With r2SCAN+U, we obtain for Na5Co3F12 (P-62m) a local magnetic moment on Co of 2.81 μB. With r2SCAN meta-GGA, we obtain for Ni3Pt (Pmm2) a local magnetic moment on Pt of 0.36 μB. Calculations on Hg₂InF₈ (#12) with r2SCAN+rVV10 yield a local magnetic moment on Hg of 0.17 μB. Calculations on CoPaF₆ (#148) with r2SCAN+U yield a local magnetic moment on Co of 2.65 μB and a local magnetic moment on Pa of 0.81 μB. With r2SCAN meta-GGA, we obtain for Ba₂RhO₄ (#142) a local magnetic moment on Rh of 0.51 μB. With r2SCAN meta-GGA, we obtain for VFe14Ge (Cmmm) a local magnetic moment on V of -1.74 μB and a local magnetic moment on Ge of -0.07 μB. Calculations on LiAm₂O₃ (#71) with r2SCAN meta-GGA yield a local magnetic moment on Am of 5.76 μB. With r2SCAN+U, we obtain for Y₂NiAlO₆ (#14) a local magnetic moment on Ni of 1.02 μB. Calculations on EuCuCmTe₃ (#63) with r2SCAN+rVV10 yield a local magnetic moment on Eu of 6.92 μB. Calculations on La₄Pt₆O₁₉ (#197) with r2SCAN meta-GGA yield a local magnetic moment on Pt of 0.13 μB. With r2SCAN meta-GGA, we obtain for Sc₅Co₄Sn (#123) a local magnetic moment on Sn of 0.05 μB. Calculations on Hf₆Co₅Ir (#71) with r2SCAN meta-GGA yield a local magnetic moment on Ir of 0.23 μB.